[one-shot HSE06 on r2SCAN+rVV10 orbitals and geometries] a free-standing (010) film of 6 cation layers cut from non-polar orthorhombic (Pbcn) Hf0.5Zr0.5O2, indexed on a 4.9 × 5.7 × 5.2 Å cell, Hf and Zr in alternate planes, with 1 H2O taken up on each face per 26 Å² cell (remark: the same calculation in r2SCAN+rVV10 missed its lab check; the bare film is only metastable; it may have no barrier to the lower form; only metastable): ΔE per adsorbed H₂O with respect to the clean film (negative when adsorption is favored) = -1.161 eV
[RPBE//rev-vdW-DF2] reaction Rh(Me-amd)(CO)2* → Rh(Me-amd)(CO)* + CO* on Rh(111) precovered with 5.1 C2H5 per nm², 1.57 nm² cell, Me-amd: N,N'-dimethylacetamidinate: transition-state destabilisation relative to the clean surface, both energies referenced to the gas (positive = less stable) = 2.39 eV
[HSE06 ΔSCF on r2SCAN+rVV10 geometries] bare β-Si3N4(0001), F atom (bonded to Si; the higher in binding energy of 2 such) of intact adsorbed SiF4, coverage 0.67 per nm² (remark: not checked against measurements; the surface is metastable, as it has a lower form; partly dissociated, with a bond stretched by over 18%; at best metastable, as a reacted form is lower): E_B(F 1s) − E_B(F 1s, F bonded to Si in SiF₄ gas) = -1.23 eV
[optB86b-vdW] bilayer of H-MoSeTe (Se-Mo-Te from the bottom) in AbA BaB stacking, sites lettered from the bottom, anions in capitals (remark: not checked against measurements): valence-band maximum (VBM) vs. vacuum above the slab = -4.388 eV, E_CBM − E_vac (top side) = -3.612 eV
[r2SCAN with semicore states] In-Ga-Zn oxide (amorphous, 2:1:3 metal atomic ratio), Zn atom (bonded to 4 O at 1.90 to 2.02 Å) (the higher in coupling of 2 such), defect-free, quenched sample 3 (remark: such values missed their lab check; a learned potential made the glass): electric quadrupole interaction constant C_Q(⁶⁷Zn) = 14.0 MHz
[r2SCAN+rVV10] Ge(100)-(2×1), with one H on each dimer atom, etch step (*Ge)2(*GeH)Ge(OH) + H2O(g) + NH3(g) → (*Ge)2Ge(OH)2 + *GeH2 + NH3(g) (H2O breaking the Ge-Ge dimer bond, with NH3 as the proton's relay), 1.28 nm² cell (remark: this method missed its lab check on barriers; a higher saddle may lie on the way; other bonds change too; the saddle covers only part of the step): activation energy E_a with respect to the adsorbed reactant state = 0.93 eV, E_TS (relative to separated reactants) = -0.09 eV, transition-state energy relative to the adsorbed products = 0.68 eV
[binary-encounter-Bethe (BEB) theory on G0W0 levels//ωB97X-D3(BJ)] gaseous Ta(NtBu)(NH2)2, name: diamido(tert-butylimido)tantalum (remark: not checked against measurements): peak electron-impact total ionization cross section (TICS) = 26.3 Å², peak position of the electron-impact ionization cross section = 70 eV
[r2SCAN] wurtzite gallium(III) nitride, pair made of a Ga vacancy and a Sn dopant on a Ga site, in its lowest form at each charge (remark: not checked against measurements): minimum principal component of the elastic dipole tensor for q = 0 (positive = expansive) = 7.7 eV, middle principal value of the elastic dipole tensor P_ij at q = 0 (positive = expands the crystal) = 9.8 eV, elastic dipole tensor, max. principal value (q = 0, > 0 for expansion) = 11.6 eV